Calculations on Rb2KAsF6 (Fm-3m) with GGA-PBEsol (remark: doubtful) yield a conduction-band effective mass of 1.28 m_e.
Calculations on orthorhombic LiC (Immm) (under biaxial strain of -2.25% in the (100) plane, other dimensions fixed) with GLLB-SC (remark: doubtful) yield a conduction-band effective mass of 0.74 m_e.
Calculations on a two-dimensional crystal of CrOBr (in-plane strain: +1.5%, biaxial) with optB86b-vdW yield a conduction-band effective mass of 0.92 m_e.
With GGA-PBEsol, we obtain for rhombohedral ScAl₃O₆ (R3) a conduction-band effective mass of 2.41 m_e.
With r²SCAN, we obtain for trigonal Cu₂ScGaO₄ (P3̄m1) a conduction-band effective mass of 0.49 m_e.
Calculations on trigonal ordered Ga₀.₂₅Al₀.₇₅P₀.₅As₀.₅ (P3m1) with r2SCAN+D3(BJ) yield a conduction-band effective mass of 0.31 m_e.
Calculations on K3ScF2Cl4 (I4/mmm) with GGA-PBE (remark: doubtful) yield a conduction-band effective mass of 0.64 m_e.
Calculations on H2TaNbO6 (R-3) with GGA-PBEsol yield a conduction-band effective mass of 0.53 m_e.
Calculations on BaSrOSe (P4/mmm) (on the lattice of BaSrOS) with DFT-LDA (remark: doubtful) yield a conduction-band effective mass of 0.33 m_e.
Calculations on trigonal InBN₂ (P3m1) with GGA-PBE yield a conduction-band effective mass of 0.18 m_e.
As measured, SnO2 (P42/mnm) has an electron mass of 0.3 m_e (density-of-states). With GGA-PBE, we obtain for hexagonal SnO₂ (P6₃/mmc) a conduction-band effective mass of 0.23 m_e.
With PBE+D3(BJ), we obtain for K4GeCS6 (P-62m) a conduction-band effective mass of 1.14 m_e.
Calculations on tetragonal AlNbO₄ (I4₁/a) with GGA-PBE yield a conduction-band effective mass of 1.80 m_e.
Calculations on orthorhombic SrPbZr₂O₆ (Pmm2) with r²SCAN (remark: doubtful) yield a conduction-band effective mass of 1.19 m_e.
With GGA-PBEsol, we obtain for monoclinic ordered AlP₀.₇₅Sb₀.₂₅ (Cm) ([010]–[001] shear strain: +1.2%) (remark: doubtful) a conduction-band effective mass of 0.32 m_e.
With PBEsol+D3, we obtain for CSiO4 (I41md) (-2.4% uniaxial strain along [110]) a conduction-band effective mass of 0.52 m_e.
Calculations on monoclinic KYHg₂Cl₈ (Cm) with GGA-PBEsol yield a conduction-band effective mass of 0.86 m_e.
Calculations on hexagonal ordered Sn₀.₅Si₀.₅O₂ (P6̄m2) with GGA-PBE yield a conduction-band effective mass of 0.53 m_e.
With GGA-PBE, we obtain for trigonal In₂GaAl₃P₆ (P3m1) a conduction-band effective mass of 0.15 m_e.
As measured, unstrained ZnS (phase not stated) has an electron mass of 0.28 m_e (at Γ). With DFT-LDA, we obtain for 4H-ZnS (P6₃mc) (under biaxial strain of +1.6% in the (101̄0) plane, other dimensions fixed) a conduction-band effective mass of 0.17 m_e.
With mBJ, we obtain for orthorhombic In₂AlN₃ (Immm) (at the lattice parameters of Sc₂AlN₃) a conduction-band effective mass of 0.23 m_e.
With DFT-LDA, we obtain for tetragonal ordered Sn₀.₅Si₀.₅C (P4̄m2) (at the lattice parameters of GeSiC₂) a conduction-band effective mass of 0.30 m_e.
Measurements on SiO2 (amorphous) find an electron mass of 0.5 m_e (film, tunnelling effective mass, thermally grown thin oxide, Fowler-Nordheim tunnelling). With GGA-PBE, we obtain for SiO2 (Pna21) (-1.5% uniaxial strain along [001]) a conduction-band effective mass of 0.55 m_e.
Calculations on Al2Se3 (P-3m1) (+0.8% uniaxial strain along [1-100]) with PBE+D3(BJ) (remark: doubtful: the gap is so narrow that the bands may be inverted) yield a conduction-band effective mass of 0.26 m_e.